Simulation summary

Calculations on MoTa3W12 (space group No. 12) with r2SCAN yield a density of states within about 0.4 eV of the Fermi level of 0.380 states/eV per atom.

Calculations on CrGe5Ni12 (space group No. 12) (dopants close together) with HSE06 yield a density of states within about 0.4 eV of the Fermi level of 0.298 states/eV per atom, a spin polarisation near the Fermi level of 2.23 %, a net spin moment of the cell of 15.72 μB and a largest spin moment on one atom of 3.332 μB.

Calculations on a Co-on-Ni substitution in CuMoNi2 (space group No. 123) (1/16 substitution) with HSE06 yield a density of states within about 0.4 eV of the Fermi level of 0.477 states/eV per atom.

With r²SCAN+SOC, we obtain for Hf substituting for Ti in D019 Ti3In (space group P63/mmc) (1 in 18) a density of states within about 0.4 eV of the Fermi level of 1.110 states/eV per atom.

Calculations on a neutral interstitial H atom in Ge3Sc5 (space group No. 69) (periodic cell with 32 atoms) with r²SCAN+D3(BJ)-ATM yield a density of states within about 0.4 eV of the Fermi level of 0.907 states/eV per atom.

Calculations on güggenite (Cu2MgO3) with r2SCAN yield a density of states within about 0.4 eV of the Fermi level of 0.338 states/eV per atom.

Calculations on GePd9Ti2 (space group No. 123) with r²SCAN+SOC yield a density of states within about 0.4 eV of the Fermi level of 0.313 states/eV per atom.

Calculations on Ni substituting for Cu in Ti2Ta2Ru3Cu (space group R3m) (1 in 4) with PBEsol yield a density of states within about 0.4 eV of the Fermi level of 0.730 states/eV per atom.

With r2SCAN, we obtain for a neutral Se vacancy defect (site 4 of 8) in a sheet of Se8SnTaZr2 (periodic cell with 36 atoms) a density of states within about 0.4 eV of the Fermi level of 0.202 states/eV per atom.

Calculations on a Ti-on-Fe substitution in Be12Fe (space group No. 139) (1/4 substitution) with mTASK yield a density of states within about 0.4 eV of the Fermi level of 0.149 states/eV per atom, a spin polarisation near the Fermi level of -6.78 %, a net spin moment of the cell of 6.663 μB and a largest spin moment on one atom of 2.601 μB.

Calculations on an Ag-on-Zn substitution in NiPd2Sc4Zn (space group No. 166) (1/4 substitution) with r²SCAN+SOC yield a density of states within about 0.4 eV of the Fermi level of 0.669 states/eV per atom.

With EV93, we obtain for a Mn-on-Ti substitution in B2 RuTi (12.5% Mn substitution) a density of states within about 0.4 eV of the Fermi level of 0.466 states/eV per atom, a spin polarisation near the Fermi level of 39.91 %, a net spin moment of the cell of 3.837 μB and a largest spin moment on one atom of 3.514 μB.

Calculations on a Li-on-Mg substitution in Ag2MgZn (space group No. 225) (1/8 substitution) with r2SCAN yield a density of states within about 0.4 eV of the Fermi level of 0.267 states/eV per atom.

Calculations on a Sn-on-Al substitution (14-fold site) in Al3Co4Ti2 (space group No. 164) (1/12 substitution) with r2SCAN yield a density of states within about 0.4 eV of the Fermi level of 0.415 states/eV per atom, a spin polarisation near the Fermi level of 29.04 %, a net spin moment of the cell of 16.49 μB and a largest spin moment on one atom of 1.357 μB.

Calculations on a neutral Ti vacancy defect (site 3 of 5) in C4Ti7Zr (space group No. 6) (periodic cell with 36 atoms) with r2SCAN yield a density of states within about 0.4 eV of the Fermi level of 0.611 states/eV per atom.

With r2SCAN, we obtain for a Cd-on-Pd substitution (7-fold site) in Pd8PtSr3 (space group No. 12) (1/24 substitution) a density of states within about 0.4 eV of the Fermi level of 0.565 states/eV per atom.